Computed values

compound	symmetry	method	ΔHf [eV atom⁻¹]
Y3Co7Cu2	R-3m	r2SCAN	-0.11